First-principles data

Ge5SiN8 (F-43m) by PBEsol -> me* 0.37 m_e
trigonal Ni2Pt (P-3m1) by r2SCAN+rVV10 -> electronic DOS in a window of about ±0.4 eV centered on the Fermi energy 1.062 states/eV per atom, spin polarization around the Fermi energy -70.35 %, highest spin magnetic moment among all atomic sites 0.901 μB
monoclinic SbAsTe3 (C2/m) by LDA -> formation energy per atom -0.04 eV atom⁻¹
monoclinic CsInS2 (C2/c) by PBEsol -> static k value 8.2
rhombohedral KSnP (R3m) by MACE-MPA-0 (machine-learned potential) -> atomic volume 29.5 Å³ per atom
ZnGePAs (R3m) by r2SCAN+SOC -> atomic volume 21.4 Å³ per atom
Ga2Al2N3P (Cmm2) by PBEsol -> shear modulus (VRH average) 82.50 GPa, Young's modulus E in the Hill approximation 209.3 GPa, Poisson's ratio (Voigt–Reuss–Hill average) 0.268, empirical Vickers hardness estimate 12.46 GPa, aggregate compressional wave velocity VP 7.816 km s⁻¹
monoclinic GaIn4BAs6 (Cm) by PET-OMat-S+D3(BJ) (machine-learned potential) -> atomic volume 24.8 Å³ per atom
cubic TiCo2Sn (Fm-3m), in the HfCo2Sn lattice by PBEsol (remark: without LO-TO splitting) -> maximum zone-center phonon frequency (no LO-TO splitting) 193 cm^-1
tetragonal ordered In0.5Ga0.5Te (P4/mmm), at 6 gigapascals by r2SCAN+rVV10 -> atomic volume 25.1 Å³ per atom
tetragonal MgY2Sc (P4/mmm) by PET-MAD-S 1.6 (machine-learned potential) (remark: without LO-TO splitting) -> maximum zone-center phonon frequency (no LO-TO splitting) 214 cm^-1
trigonal Ta2Si (P-3m1), -1% (10-10) biaxial strain by MACE-MPA-0 (machine-learned potential) (remark: without LO-TO splitting) -> maximum zone-center phonon frequency (no LO-TO splitting) 369 cm^-1